First-principles data

LAK on r2SCAN geometries run on a-InGaZnO₄ model prepared by cooling at 3 K/ps, In atom (neighbours O at 2.12, 2.12, 2.27, 2.40 and 2.46 Å; H at 1.75 Å; nearest metal In at 3.23 Å; 1.75 Å from the defect) at an O vacancy holding one H (charge -1; as H on metal; the missing O was bonded to 2 In and 1 Ga; nearest metals Ga at 1.5 Å, In at 1.8 Å, In at 2.3 Å, Zn at 3.1 Å and Zn at 3.2 Å) (remark: such values missed their lab check, which had only other elements; a learned potential made the glass; it may ionize in a larger cell; metals trap two of the electrons, and in HSE06 such forms are almost never as stable as charge +1) finished: QCC C_Q for In-115 = -237 MHz, asymmetry ηQ of the quadrupole coupling tensor = 0.09
r2SCAN with semicore states run on In₂O₃ (amorphous), In atom (bonded to 5 O at 2.07 to 2.38 Å), defect-free, quenched sample 4 (remark: such values missed their lab check, which had only other elements; a learned potential made the glass) finished: QCC C_Q for In-115 = 292 MHz
r2SCAN run on amorphous In-Ga-Zn-O (In:Ga:Zn = 2:1:1), In atom (bonded to 6 O; to 5 O without the defect; 3.63 Å from the defect) at an O vacancy holding one H (charge +1; as H on metal; the missing O was bonded to 1 In, 1 Ga and 1 Zn; nearest metals Ga at 1.7 Å, Zn at 2.1 Å, In at 2.1 Å, In at 3.6 Å and In at 3.8 Å) (remark: such values missed their lab check, which had only other elements; a learned potential made the glass) finished: QCC C_Q for In-115 = 262 MHz, asymmetry ηQ of the quadrupole coupling tensor = 0.71
HSE06 on r2SCAN geometries run on amorphous In-Ga-Zn oxide (In:Ga:Zn = 5:1:3), In atom (with a share of the trapped electrons; neighbours O at 2.21, 2.21, 2.22, 2.22 and 2.27 Å; nearest metal In at 2.84 Å; 2.5 Å from the defect) at an O vacancy holding one H (charge -1; as H on metal; the missing O was bonded to 3 In and 1 Zn; nearest metals In at 1.9 Å, Zn at 2.3 Å, In at 2.3 Å, In at 2.5 Å and In at 3.7 Å) (remark: such values missed their lab check, which had only other elements; a learned potential made the glass; it may ionize in a larger cell; metals trap two of the electrons, and in HSE06 such forms are almost never as stable as charge +1) finished: QCC C_Q for In-115 = 88 MHz, asymmetry ηQ of the quadrupole coupling tensor = 0.86
r2SCAN run on amorphous In-Ga-Zn-O (In:Ga:Zn = 10:1:1), In atom (bonded to 5 O at 2.08 to 2.22 Å), defect-free, quenched sample 3 (remark: such values missed their lab check, which had only other elements; a learned potential made the glass) finished: QCC C_Q for In-115 = 126 MHz, asymmetry ηQ of the quadrupole coupling tensor = 0.61